Calculated properties

Ti$_4$VC$_5$ (C2/m, monoclinic)
functional: r2SCAN meta-GGA
B$_0$: 275 GPa

Sc$_3$Hf$_6$Ir$_6$PdPt$_2$Bi$_3$Sb$_6$ (Imm2, orthorhombic)
functional: r2SCAN meta-GGA
B$_0$: 143 GPa